Calculated properties

## wolfram (Im-3m), [210] tensile deformation with full transverse and shear relaxation
DFT (r2SCAN) results
distance between the W-W neighbours that the load stretches most (at 0% tensile strain): 3.167 Å
distance between the W-W neighbours that the load stretches most (at 1% tensile strain): 3.190 Å
distance between the W-W neighbours that the load stretches most (at 2.5% tensile strain): 3.223 Å
distance between the W-W neighbours that the load stretches most (at 5% tensile strain): 3.283 Å
distance between the W-W neighbours that the load stretches most (at 7.5% tensile strain): 3.348 Å
distance between the W-W neighbours that the load stretches most (at 10% tensile strain): 3.415 Å

## aqueous conversion of [Fe(C2H2N3)(H2O)5]⁺ (octahedral, quintet, ligand bound by 1 ring N) to [Fe(C2H3N3)(OH)(H2O)4]⁺ (octahedral, quintet, ligand bound by 1 ring N, protonated at ring N), balanced by liquid water; ligand, in any protonation state: 1,2,4-triazole
ωB97M-V/SMD//B3LYP-D4 with no outer waters results
remark: not checked against measurements
standard Gibbs energy change at 25 °C: 11.7 kJ/mol

## bare (100) face of TiN, (2,4-dimethylpentadienyl)(ethylcyclopentadienyl)ruthenium adsorbed on a full inhibitor layer of aniline (bound by aniline → C6H6N* + ½ H2; 4.5 per nm²), supercell area of 1.78 nm²
r2SCAN+rVV10 results
remark: not checked against measurements; its electronic state is in doubt
molecular adsorption energy (negative if bound): -0.55 eV

## uncovered (111) face of CoSi$_{2}$ with a terminal silicon–cobalt–silicon trilayer, F atom (bonded to Si of the surface) of reacted CF (split into C (on Si) and F (on Si)), surface concentration Γ = 0.91 nm⁻²
PBEsol ΔSCF on r2SCAN+rVV10 geometries results
remark: its lab check passed, but had no case like this; other products may be lower
core-level F 1s binding energy (from the Fermi level, calibrated to one measured line): 684.97 eV

## an interstitial N2 molecule in amorphous In-Ga-Zn oxide (In:Ga:Zn = 2:3:1), at a site beside a void where it rests at charge 0 as an N2 molecule, with N bonded to Zn at 2.23 Å, and N bonded to no metal, Fermi level at the conduction band minimum, against N2 gas
DD-PBE0 results
remark: a learned potential made the glass; not checked against measurements; without dispersion; one site in one model
formation energy (charge 0): 2.25 eV

## quartz (silicon(IV) oxide) (P3$_{2}$21), Sn atom occupying a Si lattice site, spin magnetic moments of 0 and 1 μB in charge states 0 and -1, respectively
DD-r2SCAN results
remark: the same atoms are lower as another defect; one vibration describes it poorly; other motions may carry the capture; such barriers missed their lab check, and real ones can be far lower
Marcus capture barrier (electron capture at charge 0): 0.02 eV

## gas-phase dissociative ionization e⁻ + Nb(O)Me → NbMe⁺ + O + 2 e⁻
B2GP-PLYP-D3(BJ)//ωB97X-D3(BJ) results
remark: not checked against measurements
thermochemical threshold energy at 0 K: 14.43 eV

## gas-phase abstraction Ru(chd)(CO)3 + H → Ru(cyclo[CH2CHCHCHCHCH])(CO)3 + H2, chd: 1,3-cyclohexadiene
transition-state theory with Eckart tunneling on r2SCAN-D4//ωB97X-D3(BJ) results
remark: not checked against measurements
log10 of the rate constant in cm³ molecule⁻¹ s⁻¹ (100 °C, high-pressure limit): -9.0
log10 of the rate constant in cm³ molecule⁻¹ s⁻¹ (200 °C, high-pressure limit): -9.2
log10 of the rate constant in cm³ molecule⁻¹ s⁻¹ (300 °C, high-pressure limit): -9.3
log10 of the rate constant in cm³ molecule⁻¹ s⁻¹ (400 °C, high-pressure limit): -9.4

## fluorine-passivated β-Ga$_{2}$O$_{3}$(010) with 11.6 fluorine atoms per nm², ligand transfer F* + SiBr4 → Br* + SiFBr3, which hands Br to a top Ga atom (originally bonded to 3 F and 2 O), cell area 1.37 nm²
rev-vdW-DF2//r2SCAN+rVV10 results
remark: r2SCAN+rVV10 missed its lab check on barriers; the saddle covers only part of the step; the surface is metastable, as it has a lower form
activation barrier (from the adsorbed state): 0.65 eV
transition-state energy (relative to the separated reactants): -0.03 eV
reverse barrier (from the adsorbed products): 1.35 eV
overall barrier (largest rise from any state to a later one, desorption included): 0.66 eV

## Mo(NH)(OH)Cl* decomposition to Mo(NH)(OH)* + Cl* over Mo/N-terminated β-Mo$_{2}$N(001)
r2SCAN+rVV10//rev-vdW-DF2 results
remark: this method puts whole depositions too far uphill
reaction energy (each species adsorbed separately): -0.20 eV

## Ge–H cleavage of GeH(GeH$_{3}$)$_{2}$-H by HF$_{2}$⁻ (germanium cluster model, aqueous), no further explicit waters, etchant at 1 mol/L, direct path with no adduct
LC-ωPBE-D3(BJ)/SMD//B3LYP-D4 results
remark: this method missed its lab check; with so few waters the separated reactants lie too high, so the etchant seems too reactive; ωB97M-V's barriers for Ge and SiGe are far above those from measured etch rates
Gibbs energy barrier at 25 °C (largest rise from the reactants or any minimum reached first): 134.4 kJ/mol
log10 of the Eyring rate per bond in s⁻¹ (25 °C, 1 mol/L of etchant): -10.7

## gaseous (SiF3)2O, name: hexafluorodisiloxane
r2SCAN-D4//ωB97X-D3(BJ) results
remark: this method's mean absolute error is over its lab check's limit
vertical ionization energy: 13.45 eV

## gallium zinc oxide (amorphous, 1 Ga per 1 Zn), Zn atom (neighbours O at 1.87, 1.94, 2.04 and 2.28 Å; nearest metal Zn at 2.84 Å; 3.22 Å from the defect) at an O vacancy (charge +1; the missing O was bonded to 1 Ga and 2 Zn; nearest metals Ga at 1.5 Å, Zn at 2.1 Å, Zn at 2.2 Å, Ga at 2.9 Å and Ga at 3.2 Å)
LAK on r2SCAN geometries results
remark: not checked against measurements; a learned potential made the glass; the isotropic part lacks core polarization; this form is never the stable one in HSE06
isotropic ⁶⁷Zn hyperfine coupling: 14.5 MHz
principal ⁶⁷Zn hyperfine value (smallest in size): 13.8 MHz
principal ⁶⁷Zn hyperfine value (middle in size): 14.2 MHz
principal ⁶⁷Zn hyperfine value (largest in size): 15.6 MHz

## CH$_{3}$C(CH$_{3}$)C(CH$_{3}$)CH$_{3}$ on Ru(10-15)
detailed balance with unit sticking on r2SCAN+rVV10//rev-vdW-DF2 results
remark: the same calculation in rev-vdW-DF2 missed its lab check on binding energies
log10 of the desorption rate constant in s⁻¹ (200 °C): -6.3
log10 of the desorption rate constant in s⁻¹ (300 °C): -2.0
log10 of the desorption rate constant in s⁻¹ (400 °C): 1.0

## interstitial H near the interface of amorphous HfO2 on amorphous InGa3Zn2O8, 0.9 Å into the amorphous InGa3Zn2O8 from interface 1, bonded to 1 O at charge +1, bonded to 1 O at charge -1, Fermi level at the VBM of amorphous InGa3Zn2O8, against H2 molecules
DFT (r2SCAN) results
remark: one site in one model; not checked against measurements
formation energy (charge +1): -2.69 eV

## Ru(NH$_{3}$)$_{4}$(OH)(H$_{2}$O)⁺ (aq), octahedral structure, 2S + 1 = 1
B3LYP-D4/C-PCM with 12 explicit outer waters results
mean bond length from Ru to ammonia: 2.140 Å
mean bond length from Ru to hydroxide: 2.177 Å
mean bond length from Ru to water: 2.213 Å
number of hydrogen bonds donated to the outer waters: 6
number of hydrogen bonds accepted from the outer waters: 2

## InGaZnO4 (P2/m), interstitial F next to interstitial H, with its cations ordered, in its lowest form at each charge
DD-r2SCAN results
remark: not checked against measurements
lowest principal value of the elastic dipole (positive if it expands the crystal) (charge 0): 9.1 eV
middle principal value of the elastic dipole (positive if it expands the crystal) (charge 0): 18.1 eV
highest principal value of the elastic dipole (positive if it expands the crystal) (charge 0): 19.7 eV

## gaseous RuCp, name: (cyclopentadienyl)ruthenium
ωB97M-V without VV10//ωB97X-D3(BJ) results
dipole moment: 1.66 D

## a-InGaZnO (In:Ga:Zn = 1:1:2), Ga atom (neighbours O at 1.77, 1.83, 1.86 and 2.06 Å; nearest metal Ga at 2.74 Å; 3.21 Å from the defect) at an O vacancy (charge +2; the missing O was bonded to 2 Ga and 1 Zn; nearest metals Zn at 1.9 Å, Ga at 2.2 Å, Zn at 2.5 Å, Zn at 2.6 Å and Ga at 2.9 Å)
HSE06 on r2SCAN geometries results
remark: such values missed their lab check; a learned potential made the glass; includes a lasting rearrangement of the glass
quadrupole coupling C_Q of ⁷¹Ga: 38.0 MHz
field-gradient asymmetry η: 0.74

## amorphous form of In$_{2}$O$_{3}$, O atom (neighbours In at 2.20 Å (which has 5 O), In at 2.21 Å (4 O), In at 2.24 Å (5 O), In at 2.27 Å (5 O); 2.66 Å from the defect) at an O vacancy (charge +1; the missing O was bonded to 4 In; nearest metals In at 2.0 Å, In at 2.3 Å, In at 2.4 Å, In at 2.8 Å and In at 4.0 Å)
LAK on r2SCAN geometries results
remark: a learned potential made the glass; it may ionize in a larger cell; this form is never the stable one in HSE06
net s spin on the atom (in its PAW sphere): 0.008 electrons
net p spin on the atom (in its PAW sphere): 0.055 electrons

## SiO2 on 3C-SiC(001), model's 23 Si atoms bonded to two C and two O in the 3C-SiC in a stack
PBEsol on HSE06 geometries results
remark: atoms' shifts narrowly missed their lab check; one small model of the interface; the frozen core made Si's shifts 12% too large in test molecules
mean initial-state Si 2p binding-energy shift (relative to the mean line inside the 3C-SiC): 0.38 eV
lowest initial-state Si 2p binding-energy shift (relative to the mean line inside the 3C-SiC): -0.21 eV
highest initial-state Si 2p binding-energy shift (relative to the mean line inside the 3C-SiC): 0.85 eV

## reactant complex of the gas-phase reaction HfCpCl3 + Si(OH)2(OSiH3)2 → Hf(OSi(OH)(OSiH3)2)CpCl2 + HCl, singlet; second reactant: a molecular model of a geminal silanol; surface modeled: silica
ωB97X-D3(BJ) results
H-Cl distance (bond that the reaction forms): 2.35 Å
H-Cl Mayer bond order (bond that the reaction forms): 0.06

## gas-phase dissociative ionization e⁻ + HfCpCl3 → HfCl3⁺ + Cp + 2 e⁻
r2SCAN-D4//ωB97X-D3(BJ) results
remark: not checked against measurements
thermochemical threshold energy at 0 K: 12.09 eV

## the reaction (CH3)3CNH* → (CH3)3CN* + H* on Si-terminated tetragonal WSi2(112)
r2SCAN+rVV10//rev-vdW-DF2 results
remark: not checked against measurements
reaction energy (each species adsorbed separately): -0.17 eV